Calculations on Ga12MgY4 (Im-3m) with DFT-r2SCAN yield an average QTAIM charge of Y of 1.58 e, an average QTAIM charge of Mg of 1.54 e and an average QTAIM charge of Ga of -0.66 e.
With r2SCAN+rVV10, we obtain for C4H7N3O6 (P2_1/c) an average QTAIM charge of C of 0.76 e, an average QTAIM charge of H of 0.22 e, an average QTAIM charge of O of -0.71 e and an average QTAIM charge of N of -0.11 e.